DFT results

formula	case	method	H-Cl distance (forming bond) [Å]	H-Cl Mayer bond order (forming bond)
saddle point for the gas-phase InCl<sub>2</sub>I + HI → InClI<sub>2</sub> + HCl protonolysis reaction	singlet path	ωB97X-D3(BJ)	1.74	0.30